Computed values

[DFT-r2SCAN] tetragonal FeCo5Al4 (space group P4/mmm): imaginary part of the interband dielectric function at 0.5 eV = 49, imaginary part of the interband dielectric function at 0.75 eV = 36, imaginary part of the interband dielectric function at 1 eV = 25, imaginary part of the interband dielectric function at 1.25 eV = 25, imaginary part of the interband dielectric function at 1.5 eV = 21, imaginary part of the interband dielectric function at 2 eV = 19
[DFT-r2SCAN] SrY12Ni6 (space group Im-3): Ni–Ni nearest-neighbor distance = 2.41 angstrom, first-neighbor distance r(Y–Ni) = 2.64 angstrom, first-neighbor distance r(Sr–Y) = 3.69 angstrom
[DFT-r2SCAN] cubic CoMn2Te4 (space group Fd-3m): ωp = 2.63 eV, rms Fermi velocity ⟨v_F²⟩^(1/2) = 3.96 ×10⁵ m/s, λ × ρ0 = 30.2 ×10⁻¹⁶ Ω m², spin polarisation of the current = 48 %
[DFT-HSE06] rhombohedral TlLaTeSe (space group R3m): calculated min. direct gap = 2.54 eV, calculated electronic band gap Eg with SOC included = 1.63 eV, calculated Eg^dir (with SOC) = 2.24 eV
[DFT-r2SCAN] tetragonal YPt5Sb (space group P4/mmm): first-neighbor distance r(Pt–Sb) = 2.67 angstrom, Pt–Pt nearest-neighbor distance = 2.90 angstrom, first-neighbor distance r(Y–Pt) = 2.90 angstrom
[DFT-r2SCAN] La3MnPt8 (space group R3m): electric field gradient (EFG) Vzz at manganese nuclei = -3.18 ×10²¹ V/m², EFG asymmetry parameter η at the Mn site = 0.00, Mn NQCC (absolute value) = 25.4 MHz, position of the highest-frequency peak in the manganese NQR spectrum = 7.61 MHz
[DFT-HSE06] KLiSnF6 (space group P-31c): calculated min. direct gap = 8.10 eV, calculated electronic band gap Eg with SOC included = 8.06 eV, calculated Eg^dir (with SOC) = 8.09 eV
[r2SCAN+rVV10] chalcopyrite MgGeSb2: heat of formation = -0.11 eV atom⁻¹
[DFT-r2SCAN] tetragonal TiTaPt6 (space group P4/mmm): calculated electronic band gap Eg with SOC included = 0.00 eV
[DFT-r2SCAN] tetragonal CaY2Mg (space group P4/mmm): D(EF) = 0.83 per eV per atom
[DFT-r2SCAN] tetragonal NiPdCuSn (space group I-4m2): heat of formation = -0.21 eV atom⁻¹
[r2SCAN+rVV10] tetragonal YRhBi2 (space group P4/nmm): R at λ = 450 nm = 49 %, R at λ = 550 nm = 52 %, R at λ = 633 nm = 58 %, R at λ = 650 nm = 59 %